DFT results

According to SCAN, the (10-10) facet of wurtzite aluminum nitride [P63mc] (13.5 Å thick) has a valence band maximum below the vacuum level of 5.88 eV. Measurements on AlN (P63mc) find an ionisation energy of 9.5 eV (air-exposed epitaxial film, unchanged after sputter and anneal, synchrotron ARUPS).

According to r²SCAN+D4, the (001) surface of Th2CeO6 [Immm] (5.8 Å film) has a valence band maximum below the vacuum level of 4.26 eV.

According to r²SCAN+SOC, the (100) surface of monoclinic AlNbO4 [C2/m] (17.5 Å film) has a valence band maximum below the vacuum level of 7.95 eV.

At the r²SCAN+rVV10 level, a nanosheet of ordered GeSe0.5Te0.5 [P21/m] (2-layer) shows a valence band maximum below the vacuum level of 4.43 eV.